First-principles data

RPBE gives Rh self-diffusion along the coincidence interface of Rh(111) with N-terminated WC-type TaN(0001) (surface cell ratio 16:13, misorientation 13.9°, ε1 = 1.5% and ε2 = 1.5% in TaN) (remark: the same calculation in r2SCAN missed its lab check; an idealized interface) a migration barrier of the Rh vacancy (along [-101]) of 1.37 eV and a migration barrier of the Rh vacancy (along [1-21]) of 1.37 eV.
PBEsol predicts that Rh self-diffusion along the coincidence interface of Rh(111) with Ti-terminated TiN(111) (matched at 16:13 surface cells, rotated by 13.9°, TiN strained by -0.4% and -0.4%) (remark: the same calculation in r2SCAN missed its lab check; an idealized interface) has a migration barrier of the Rh vacancy (along [-101]) of 1.98 eV, a migration barrier of the Rh vacancy (along [1-21]) of 1.98 eV, a migration barrier of the Rh self-interstitial (along [-101]) of 1.53 eV and a migration barrier of the Rh self-interstitial (along [1-21]) of 1.53 eV.